First-principles data

compound; symmetry; case; functional; remark; formation energy [eV]
orthorhombic NbTa3N4; Cmm2; neutral niobium monovacancy, supercell size: 32 atoms, reference: pure elements; SevenNet-l3i5+D3(BJ) (machine-learned potential); -; 3.55
trigonal AlGaCu2O4; P-3m1; neutral oxygen monovacancy (next to 3 Al and 1 Cu), supercell size: 32 atoms, reference: pure elements; DFT-PBEsol; -; 5.73
tetragonal Al2CoRu; P4/mmm; neutral ruthenium monovacancy, supercell size: 32 atoms, reference: pure elements; DFT-PBEsol; -; 1.72
rhombohedral HgCdSSe; R3m; neutral antisite mercury on the selenium sublattice, -3% biaxial strain in the (0001) plane of the ordered structure, 28-atom supercell, referenced to the pure elements; DFT-PBEsol; -; 2.36
CdAl2Se4; Fd-3m; neutral Cd interstitial, 28-atom cell, from the pure elements; MACE-MPA-0 (machine-learned potential); -; 1.77
monoclinic Ti4ZrHfN6; C2/m; neutral titanium monovacancy (site 1 of 2), supercell size: 24 atoms, reference: pure elements; PET-OMAD-S (machine-learned potential); -; 3.71
Hf4ZrC5; R-3m; neutral C vacancy (site 2 of 3), 30-atom cell, from the pure elements; DFT-PBEsol; -; 1.03
HfGeO4; Cmmm; neutral Hf vacancy, 48-atom cell, from the pure elements; DFT-PBE; doubtful; 15.27
trigonal TaSi2; P3112; neutral carbon interstitial defect, 27-atom simulation cell, Ta-rich chemical potentials; MACE-MPA-0 (machine-learned potential); -; 3.45
hexagonal close-packed Zr; -; neutral zirconium self-interstitial, supercell size: 36 atoms, reference: pure elements; MEAM (force field); -; 5.63
monoclinic Ga2Al2PAs3; Pm; neutral antisite aluminum on the arsenic sublattice (site 1 of 3), supercell size: 32 atoms, reference: pure elements; DFT-PBEsol; doubtful; 2.98
tetragonal Ti3CN2; I4/mmm; neutral carbon monovacancy, supercell size: 30 atoms, reference: pure elements; DFT-PBEsol; -; 0.98